First-principles data

compound; symmetry; system; theory; result
SnW2S8 (tin tungsten sulfide); No. 164; -; LDA; density of states within about 0.4 eV of the Fermi level 0.571 states/eV per atom
Bi2SbS4; No. 74; uniaxial [100] strain of -2%; LDA; density of states within about 0.4 eV of the Fermi level 0.318 states/eV per atom
Zr4Ir3RhPt4Zn4; No. 215; -; SCAN+rVV10; density of states within about 0.4 eV of the Fermi level 0.500 states/eV per atom
VSnPtSe6 (vanadium tin platinum selenide); No. 8; ferromagnetic order; rVV10; "density of states within about 0.4 eV of the Fermi level 0.528 states/eV per atom; spin polarisation near the Fermi level 48.85 %; largest spin moment on one atom 1.346 μB"